Simulation summary

CoPt₄(10-11) [R-3m], film 4.7 angstroms in thickness / MEAM (force field) / surface energy per unit area 2.1 J m-2
WO₂(110) [Fm-3m], film 8.6 angstroms in thickness / r²SCAN / surface energy per unit area 1.3 J m-2
Ag₄Zn₂Ga₅(001) [C2/m], film 12.6 angstroms in thickness / PET-OMAD-S (machine-learned potential) / surface energy per unit area 0.9 J m-2
Ti₃Mo(110) [Imma], film 6.8 angstroms in thickness / optB88-vdW (remark: doubtful: it includes the strain energy of another functional's geometry) / surface energy per unit area 2.1 J m-2
Cs4PtO4 [I4/m], (100) surface, 8.5 Å film / r²SCAN / surface energy per unit area 0.4 J m-2
Cs₂WO₂F₄(010) [C2/m], film 12.3 angstroms in thickness / HSE06 / surface energy per unit area 0.2 J m-2
InAsO₄(110) [I4₁/amd], film 9.7 angstroms in thickness / LDA (remark: doubtful: it includes the strain energy of another functional's geometry) / surface energy per unit area 0.9 J m-2
Mo₂Ru₄CuAl(11-20) [R-3m], film 6.4 angstroms in thickness / HSE06 (remark: doubtful: it includes the strain energy of another functional's geometry) / surface energy per unit area 2.9 J m-2